First-principles data

Formula; Symmetry; Theory; Result
Ca3In2N4; C2/c, no. 15; DFT (r2SCAN); "avg. Bader vol. (Ca) 12.7 Å3; avg. Bader vol. (In) 15.6 Å3; avg. Bader vol. (N) 17.9 Å3"
Na2PbHf3O8; R3m, no. 160; DFT (r2SCAN); "avg. Bader vol. (Na) 9.3 Å3; avg. Bader vol. (Pb) 27.2 Å3; avg. Bader vol. (Hf) 10.2 Å3; avg. Bader vol. (O) 16.5 Å3"
C4H9NO; P21/c, no. 14; r2SCAN+rVV10; "avg. Bader vol. (C) 8.0 Å3; avg. Bader vol. (H) 5.8 Å3; avg. Bader vol. (O) 16.5 Å3; avg. Bader vol. (N) 17.6 Å3"
K3GdF6; P21/c, no. 14; DFT (r2SCAN); "avg. Bader vol. (K) 20.1 Å3; avg. Bader vol. (Gd) 14.7 Å3; avg. Bader vol. (F) 18.7 Å3"
Cu2PtSi; Immm; DFT (r2SCAN); "avg. Bader vol. (Cu) 10.7 Å3; avg. Bader vol. (Pt) 18.2 Å3; avg. Bader vol. (Si) 11.0 Å3"
Sc3Pt4Al7; C2/m, no. 12; DFT (r2SCAN); "avg. Bader vol. (Sc) 11.4 Å3; avg. Bader vol. (Pt) 34.8 Å3; avg. Bader vol. (Al) 9.2 Å3"
TaRhPt4; C2/m, no. 12; DFT (r2SCAN); "avg. Bader vol. (Ta) 11.7 Å3; avg. Bader vol. (Rh) 14.1 Å3; avg. Bader vol. (Pt) 16.4 Å3"
C21H16N2O; Cc, no. 9; r2SCAN+rVV10; "avg. Bader vol. (C) 10.4 Å3; avg. Bader vol. (H) 6.2 Å3; avg. Bader vol. (O) 15.6 Å3; avg. Bader vol. (N) 14.0 Å3"
VWO4; Pna21; r2SCAN+U; "avg. Bader vol. (V) 7.7 Å3; avg. Bader vol. (W) 9.7 Å3; avg. Bader vol. (O) 11.6 Å3"
PuAl4; Imma; DFT (r2SCAN); "avg. Bader vol. (Pu) 22.5 Å3; avg. Bader vol. (Al) 17.9 Å3"
W6Mn6C; Fd-3m, no. 227; DFT (r2SCAN); "avg. Bader vol. (W) 15.7 Å3; avg. Bader vol. (Mn) 10.8 Å3; avg. Bader vol. (C) 9.8 Å3"
KNa2InCl4; P2/m; r2SCAN+rVV10; "avg. Bader vol. (K) 20.6 Å3; avg. Bader vol. (Na) 9.4 Å3; avg. Bader vol. (In) 29.7 Å3; avg. Bader vol. (Cl) 34.7 Å3"
Sr2Cu3O4I2; I4/mmm, no. 139; r2SCAN+U; "avg. Bader vol. (Sr) 17.6 Å3; avg. Bader vol. (Cu) 12.4 Å3; avg. Bader vol. (O) 13.8 Å3; avg. Bader vol. (I) 46.8 Å3"
Zr2NiAl3; P63/mmc, no. 194; DFT (r2SCAN); "avg. Bader vol. (Zr) 16.5 Å3; avg. Bader vol. (Ni) 21.5 Å3; avg. Bader vol. (Al) 15.0 Å3"
Sr3OsO6; P-1; DFT (r2SCAN); "avg. Bader vol. (Sr) 16.9 Å3; avg. Bader vol. (Os) 9.9 Å3; avg. Bader vol. (O) 14.4 Å3"
Ti3Fe2Rh; P4/mmm, no. 123; DFT (r2SCAN); "avg. Bader vol. (Ti) 9.8 Å3; avg. Bader vol. (Fe) 16.6 Å3; avg. Bader vol. (Rh) 19.9 Å3"
Ni3Mn2V(PO4)6; R3, no. 146; r2SCAN+U; "avg. Bader vol. (Ni) 8.2 Å3; avg. Bader vol. (Mn) 9.9 Å3; avg. Bader vol. (V) 6.2 Å3; avg. Bader vol. (P) 2.9 Å3; avg. Bader vol. (O) 14.8 Å3"
La4Co; I41/amd, no. 141; DFT (r2SCAN); "avg. Bader vol. (La) 35.1 Å3; avg. Bader vol. (Co) 24.2 Å3"
Ba2FeNbO6; P63/mmc, no. 194; r2SCAN+U; "avg. Bader vol. (Ba) 21.7 Å3; avg. Bader vol. (Fe) 7.6 Å3; avg. Bader vol. (Nb) 8.9 Å3; avg. Bader vol. (O) 13.0 Å3"
BaSr3Pd2O4F4; P4mm, no. 99; DFT (r2SCAN); "avg. Bader vol. (Ba) 22.4 Å3; avg. Bader vol. (Sr) 16.0 Å3; avg. Bader vol. (Pd) 19.0 Å3; avg. Bader vol. (O) 12.4 Å3; avg. Bader vol. (F) 14.8 Å3"
ScMn3C2; Amm2, no. 38; DFT (r2SCAN); "avg. Bader vol. (Sc) 10.3 Å3; avg. Bader vol. (Mn) 12.4 Å3; avg. Bader vol. (C) 11.4 Å3"
Cu6Zn8Ge; R-3, no. 148; DFT (r2SCAN); "avg. Bader vol. (Cu) 13.3 Å3; avg. Bader vol. (Zn) 14.5 Å3; avg. Bader vol. (Ge) 16.9 Å3"
Sr3Ca13; Amm2, no. 38; DFT (r2SCAN); "avg. Bader vol. (Sr) 34.1 Å3; avg. Bader vol. (Ca) 48.1 Å3"
Au; R-3m, no. 166; DFT (r2SCAN); avg. Bader vol. (Au) 17.6 Å3
Ca2RhAs2; C2/m, no. 12; DFT (r2SCAN); "avg. Bader vol. (Ca) 14.2 Å3; avg. Bader vol. (Rh) 21.1 Å3; avg. Bader vol. (As) 29.1 Å3"
Ca4Pd2Pt; R-3m, no. 166; DFT (r2SCAN); "avg. Bader vol. (Ca) 15.1 Å3; avg. Bader vol. (Pd) 39.6 Å3; avg. Bader vol. (Pt) 31.7 Å3"
Sr8RhAgAu2; P2/m, no. 10; DFT (r2SCAN); "avg. Bader vol. (Sr) 30.3 Å3; avg. Bader vol. (Rh) 62.1 Å3; avg. Bader vol. (Ag) 61.0 Å3; avg. Bader vol. (Au) 61.9 Å3"
C12H10N2S2Sn; P-1, no. 2; r2SCAN+rVV10; "avg. Bader vol. (N) 16.4 Å3; avg. Bader vol. (H) 6.6 Å3; avg. Bader vol. (Sn) 16.7 Å3; avg. Bader vol. (C) 12.0 Å3; avg. Bader vol. (S) 22.5 Å3"
MoSbOF9; P21/c, no. 14; r2SCAN+rVV10; "avg. Bader vol. (Mo) 8.8 Å3; avg. Bader vol. (Sb) 8.2 Å3; avg. Bader vol. (O) 16.7 Å3; avg. Bader vol. (F) 14.8 Å3"
V4AlSn; Cmmm, no. 65; DFT (r2SCAN); "avg. Bader vol. (V) 13.6 Å3; avg. Bader vol. (Al) 15.0 Å3; avg. Bader vol. (Sn) 22.4 Å3"
BaCuSn2; Cmcm, no. 63; DFT (r2SCAN); "avg. Bader vol. (Ba) 27.7 Å3; avg. Bader vol. (Cu) 18.8 Å3; avg. Bader vol. (Sn) 31.6 Å3"
C15H18O3S; P21; r2SCAN+rVV10; "avg. Bader vol. (C) 9.4 Å3; avg. Bader vol. (H) 6.2 Å3; avg. Bader vol. (O) 17.6 Å3; avg. Bader vol. (S) 6.8 Å3"